Calculated properties

## hydroxylated monoclinic HfO2(-111), with 2.3 terminal OH and 2.3 bridging OH per nm², surface O atom (bonded to 2 Hf, and to S of the adsorbate; accepting an H bond from O; 0.5 Å below the adsorbate-free surface's top heavy atom) beside reacted SF4 (split into F3S (on O) and F (on Hf)), coverage 0.76 per nm²
r2SCAN ΔSCF on r2SCAN+rVV10 geometries results
remark: its lab check passed, but had no case like this; other products may be lower
E_B(O 1s) (adsorbate-free surface E_vac = 0, calibrated to one experimental line): 536.23 eV
O 1s chemical shift referenced to the substrate's own O 1s line: 1.03 eV
initial-state contribution to the O 1s core-level shift relative to the substrate peak: 0.71 eV
final-state term of ΔE_B(O 1s) relative to the substrate peak: 0.32 eV

## bare α-Al2O3(0001), surface O atom (bonded to 3 Al, and to Sn of the adsorbate; 0.1 Å below the adsorbate-free surface's top heavy atom; one of 2 alike) beside intact adsorbed SnCl4, coverage 0.73 per nm²
r2SCAN ΔSCF on r2SCAN+rVV10 geometries results
remark: its lab check passed, but had no case like this; partly dissociated, with a bond stretched by over 18%; at best metastable, as a reacted form is lower
E_B(O 1s) (adsorbate-free surface E_vac = 0, calibrated to one experimental line): 536.13 eV
O 1s chemical shift referenced to the substrate's own O 1s line: 0.79 eV
initial-state contribution to the O 1s core-level shift relative to the substrate peak: 0.97 eV
final-state term of ΔE_B(O 1s) relative to the substrate peak: -0.18 eV

## monoclinic-phase HfO₂(010) between two Pt(111) electrodes, O atom (bonded to 3 Hf at 2.03 to 2.16 Å; 0.5 Å from the defect's centre; 3.7 Å into the monoclinic HfO2(010) from the electrode's outer plane) at an O vacancy (4.1 Å into the monoclinic HfO2(010) from the electrode's outer plane) in a stack
r2SCAN ΔSCF results
remark: atoms' shifts narrowly missed their lab check; one small model of the interface; atoms move off their sites; the defect has rebonded away from its first site; the oxide's binding energies are probably too high
O 1s CEBE (zero at E_F, scale calibrated to one measured line): 530.31 eV

## bare (111) face of Cu₂O, O atom (bonded to C; one of 5 alike) of intact adsorbed Mo(CO)6, adsorbed at a surface density of 0.81 × 10¹⁴ per cm²
HSE06 ΔSCF on r2SCAN+rVV10 geometries results
remark: its lab check passed, but had no case like this; another termination may be more stable; the surface is metastable, as it has a lower form; partly dissociated, with a bond stretched by over 18%; includes a rearrangement of the slab; a bond of the surface opens; less sure, as electrons probably drifted into a level that the hole pulls down
E_B(O 1s) (adsorbate-free surface E_vac = 0, calibrated to one experimental line): 538.61 eV
O 1s chemical shift referenced to the substrate's own O 1s line: 2.94 eV

## bare (010) face of beta-Ga₂O₃, surface O atom (bonded to 2 Ga, and to Si of the adsorbate; 0.2 Å above the adsorbate-free surface's top heavy atom) beside reacted SiMe2(NMe2)2 (split into C4H12NSi (on Ga and O) and C2H6N (on Ga)), adsorbed at a surface density of 0.73 × 10¹⁴ per cm²
HSE06 ΔSCF on r2SCAN+rVV10 geometries results
remark: its lab check passed, but had no case like this; the surface is metastable, as it has a lower form; other products may be lower
E_B(O 1s) (adsorbate-free surface E_vac = 0, calibrated to one experimental line): 537.52 eV
O 1s chemical shift referenced to the substrate's own O 1s line: 1.23 eV

## α-cristobalite SiO2(101) with 4.9 NH2 per nm², O atom (in O2; bonded to O; accepting an H bond from N) of reacted O3 (split into H2NO (with NH2 from the slab, with no bond to the surface) and O2 (on Si)), coverage 0.61 per nm²
r2SCAN ΔSCF on r2SCAN+rVV10 geometries results
remark: its lab check passed, but had no case like this; one of several forms of this termination; the surface is metastable, as it has a lower form; other products may be lower; less sure, as electrons probably drifted into a level that the hole pulls down
E_B(O 1s) (adsorbate-free surface E_vac = 0, calibrated to one experimental line): 536.66 eV
O 1s chemical shift referenced to the substrate's own O 1s line: 0.30 eV
final-state term of ΔE_B(O 1s) relative to the substrate peak: -1.42 eV

## clean Pt(111), O atom (bonded to Mo) of intact adsorbed MoO2Cl2, adsorbed at a surface density of 0.94 × 10¹⁴ per cm²
PBEsol ΔSCF on r2SCAN+rVV10 geometries results
remark: its lab check passed, but had no case like this; partly dissociated, with a bond stretched by over 18%
binding energy of the O 1s photoemission line (zero at the Fermi level, calibrated using one measured line): 529.69 eV

## hydroxylated monoclinic ZrO2(-111), with 4.5 bridging OH per nm², surface O atom (bonded to 2 H and Zr; donating an H bond to O; 0.5 Å above the adsorbate-free surface's top heavy atom) beside reacted 2,2,6,6-tetramethyl-3,5-heptanedione (enol) (split into C11H19O2 (on Zr) and H (on O)), coverage 0.56 per nm²
PBEsol ΔSCF on r2SCAN+rVV10 geometries results
remark: its lab check passed, but had no case like this; other products may be lower
E_B(O 1s) (adsorbate-free surface E_vac = 0, calibrated to one experimental line): 538.44 eV
O 1s chemical shift referenced to the substrate's own O 1s line: 3.61 eV

## hydroxylated wurtzite ZnO(0001) with a bridging OH density of 5.6 × 10¹⁴ cm⁻², O atom (in C9H21O3Ti; bonded to C and Ti; one of 2 alike) of the adsorbed product of the step O-H* + Ti(OiPr)4 → O-Ti(OiPr)3* + iPrOH, adsorbed at a surface density of 0.92 × 10¹⁴ per cm²
PBEsol ΔSCF on r2SCAN+rVV10 geometries results
remark: its lab check passed, but had no case like this; the slab has an unscreened polarization field; the slab's own field lowers the top's lines by roughly 0.2 eV against the substrate's; the product may have lower forms
E_B(O 1s) (adsorbate-free surface E_vac = 0, calibrated to one experimental line): 533.45 eV
O 1s chemical shift referenced to the substrate's own O 1s line: -0.08 eV

## amorphous InGaZnO₄ surface at a coverage of 6.9 OH per nm², O atom (in C6H15O3Ti; bonded to C and Ti) of the adsorbed product of the step O-Ti(OiPr)3* + H2O → O-Ti(OH)(OiPr)2* + iPrOH (earlier: Ti(OiPr)4 binds at O-H and loses OiPr as iPrOH), adsorbed at a surface density of 0.86 × 10¹⁴ per cm²
r2SCAN ΔSCF on r2SCAN+rVV10 geometries results
remark: its lab check passed, but had no case like this; one small patch, and a learned potential made the glass; the surface is metastable, as it has a lower form; the product may have lower forms
E_B(O 1s) (adsorbate-free surface E_vac = 0, calibrated to one experimental line): 535.90 eV
O 1s chemical shift referenced to the substrate's own O 1s line: 1.35 eV
initial-state contribution to the O 1s core-level shift relative to the substrate peak: 0.58 eV
final-state term of ΔE_B(O 1s) relative to the substrate peak: 0.77 eV

## hydroxylated anatase TiO₂(001) surface (4.7 terminal OH/nm²), surface O atom (bonded to 2 Ti, and to Hf of the adsorbate; 1.4 Å below the adsorbate-free surface's top heavy atom; one of 2 alike) beside intact adsorbed HfF4, adsorbed at a surface density of 0.78 × 10¹⁴ per cm²
HSE06 ΔSCF on r2SCAN+rVV10 geometries results
remark: its lab check passed, but had no case like this; the real surface's full reconstruction is left out
E_B(O 1s) (adsorbate-free surface E_vac = 0, calibrated to one experimental line): 535.59 eV
O 1s chemical shift referenced to the substrate's own O 1s line: -0.16 eV

## monoclinic HfO₂(010) sandwiched between Mo(110) electrodes with 5.6 additional O atoms/nm², O atom (bonded to 2 Hf at 2.00 to 2.07 Å and 1 Mo at 2.20 Å; 2.8 Å from the defect's centre; 2.0 Å into the monoclinic HfO2(010) from the electrode's outer plane) at Si on Mo's site (0.4 Å into the electrode from the electrode's outer plane) in a stack
LAK ΔSCF on r2SCAN geometries results
remark: atoms' shifts narrowly missed their lab check; one small model of the interface; includes a wider rearrangement of the stack; the oxide's binding energies are probably too high
O 1s CEBE (zero at E_F, scale calibrated to one measured line): 529.96 eV

## bare hexagonal La2O3(0001), surface O atom (bonded to 3 La, and to Mo of the adsorbate; 0.3 Å above the adsorbate-free surface's top heavy atom) beside intact adsorbed MoO2Cl2, coverage 0.83 per nm²
HSE06 ΔSCF on r2SCAN+rVV10 geometries results
remark: its lab check passed, but had no case like this; a little less sure, as it converged slowly
E_B(O 1s) (adsorbate-free surface E_vac = 0, calibrated to one experimental line): 534.96 eV

## bare Rh(111), O atom (in C5H7O2; bonded to C, and to Rh of the surface) of the adsorbed product of the step Cu(acac)2 → Cu(acac)* + acac*, coverage 1.01 per nm²
PBEsol ΔSCF on r2SCAN+rVV10 geometries results
remark: its lab check passed, but had no case like this; the product may have lower forms
binding energy of the O 1s photoemission line (zero at the Fermi level, calibrated using one measured line): 530.37 eV

## OH-terminated MgO(111) with a bridging OH density of 13.1 nm⁻², O atom (in C5H7O2, which has no bond to the surface; bonded to C; accepting 2 H bonds from O; one of 2 alike) of reacted acetylacetone (enol) (split into C5H7O2 (with no bond to the surface) and H (on O)), adsorbed at a surface density of 1.09 × 10¹⁴ per cm²
r2SCAN ΔSCF on r2SCAN+rVV10 geometries results
remark: other products may be lower
E_B(O 1s) (adsorbate-free surface E_vac = 0, calibrated to one experimental line): 534.46 eV
O 1s chemical shift referenced to the substrate's own O 1s line: 2.23 eV
initial-state contribution to the O 1s core-level shift relative to the substrate peak: 2.21 eV
final-state term of ΔE_B(O 1s) relative to the substrate peak: 0.02 eV

## bare (100) face of TiN, O atom (bonded to S, and to Ti of the surface; one of 2 alike) of intact adsorbed SO2, adsorbed at a surface density of 0.86 × 10¹⁴ per cm²
PBEsol ΔSCF on r2SCAN+rVV10 geometries results
remark: its lab check passed, but had no case like this
binding energy of the O 1s photoemission line (zero at the Fermi level, calibrated using one measured line): 530.95 eV